Calculated properties

trigonal Sn4S3SeTe4 (space group P3m1, No. 156), neutral Se_S center (site 3 of 3), 36 atoms per supercell, pure elements as reference / DFT-LDA (remark: doubtful: it includes the strain energy of another functional's geometry) / formation energy: 0.04 eV
tetragonal Ir5Ge7 (space group I4mm, No. 107), neutral Ir_Ge center (site 3 of 3), 36-atom cell, Ge-rich growth conditions / PET-MAD-S 1.6 (machine-learned potential) / formation energy: 2.09 eV
tetragonal Pt3LaSb (space group I4mm, No. 107), neutral Sb_i center, 25 atoms per supercell, pure elements as reference / r2SCAN meta-GGA (remark: doubtful: the cell, or its vacuum, may be too small for this result) / formation energy: 1.23 eV
Sc4CSe3 (space group Cmmm), neutral Sc vacancy (12-fold site), 32-atom cell, from the pure elements / r²SCAN+SOC (remark: doubtful: it includes the strain energy of another functional's geometry) / formation energy: 1.95 eV
monoclinic Zn2Si3O8 (space group C2/m, No. 12), neutral V_O center (next to 3 Si and 1 Zn), 39 atoms per supercell, pure elements as reference / r²SCAN+rVV10 / formation energy: 6.42 eV
orthorhombic Al3In2As3Sb2 (space group Imm2, No. 44), neutral V_As center (site 1 of 3), 50 atoms per supercell, pure elements as reference / rev-vdW-DF2 (remark: doubtful: it includes the strain energy of another functional's geometry) / formation energy: 2.17 eV
tetragonal Cu3Hf5 (space group P4/mmm, No. 123), neutral V_Hf center (site 3 of 3), 32-atom cell, Hf-rich growth conditions / r2SCAN meta-GGA / formation energy: 3.56 eV
tetragonal Ir4VLa2Si3 (space group P-4m2, No. 115), neutral v_Ir center (site 2 of 3), 30 atoms per supercell, pure elements as reference / r2SCAN meta-GGA / formation energy: 2.72 eV
orthorhombic RuTa2 (space group Cmcm, No. 63), neutral V_Ta center (next to 6 Ru and 8 Ta), 36-atom cell, Ru-rich growth conditions / r²SCAN+SOC (remark: doubtful: it includes the strain energy of another functional's geometry) / formation energy: 1.62 eV
tetragonal In4ZrSc5 (space group P4/mmm, No. 123), neutral In_Sc center (site 3 of 3), 40 atoms per supercell, pure elements as reference / r²SCAN+D3(BJ) / formation energy: -0.15 eV
orthorhombic AgPd2Sr5 (space group Fmmm, No. 69), neutral Ag_Pd center, 32 atoms per supercell, pure elements as reference / HSE06 hybrid DFT (remark: doubtful: it includes the strain energy of another functional's geometry) / formation energy: 1.09 eV
trigonal Zr3HfP4 (space group P3m1, No. 156), neutral P_i center, 32 atoms per supercell, pure elements as reference / HSE06 hybrid DFT (remark: doubtful: it includes the strain energy of another functional's geometry) / formation energy: 3.33 eV
trigonal In3CuAg4 (space group P3m1, No. 156), neutral V_Cu center, 32 atoms per supercell, pure elements as reference / DFT (PBEsol) (remark: doubtful: the cells may differ in a second way, such as a distortion that only some of them made, so their differences needn't come from the stated change) / formation energy: 0.25 eV
orthorhombic AlGa2Hf2 (space group Fdd2, No. 43), neutral Ga_Al center, 30 atoms per supercell, pure elements as reference / r2SCAN meta-GGA / formation energy: 0.05 eV
tetragonal AgLaOSe (space group P4/nmm, No. 129), neutral V_Se center, 32 atoms per supercell, pure elements as reference / DFT (PBEsol) / formation energy: 2.09 eV
Sc8P3S4 (space group C2/m), neutral Sc vacancy (next to 3 P and 3 S), 30-atom cell, from the pure elements / HSE06 hybrid DFT (remark: doubtful: it includes the strain energy of another functional's geometry) / formation energy: 3.00 eV